First-principles data

Compound	Case	Theory	Remark	Result
elementary step RuCl2(CO)3* → RuCl2(CO)2* + CO* on Ru(0001) at an Si precoverage of 11.8 nm⁻²	slab cell with a surface area of 1.02 nm²	harmonic transition-state theory on rev-vdW-DF2	this method missed its lab check on clean surfaces' barriers; the layer has a lower arrangement that the search missed; the barrier may be too high, as the path starts above the reactants' lowest state; the surface itself rearranges; the layer rearranges into a lower form than its reference; may be too fast, as any rise to the separated fragments isn't counted	common logarithm of the reaction probability per molecule striking the surface from the gas at 300 °C 0.0
elementary step Al(CH3)3* → Al(CH3)2* + CH3* on Mo(321) at an Cl precoverage of 7.2 nm⁻²	slab cell with a surface area of 1.11 nm²	harmonic transition-state theory on RPBE//rev-vdW-DF2	the layer rearranges into a higher form than its reference, and a lower one may exist; may be too fast, as any rise to the separated fragments isn't counted	log10 of the reactive sticking coefficient at 300 °C, neglecting site blocking by the layer -20.5